Q: What does LDA give for tetragonal zirconium titanium nitride Zr3TiN4 (100) in No. 139 (4.5 Å film)?
A: The E_vac − E_F is 2.91 eV.

Task: estimate the PBEsol result for the (001) surface of TiSiGe in P2/c (8.4 Å film).
Answer: E_vac − E_F 4.35 eV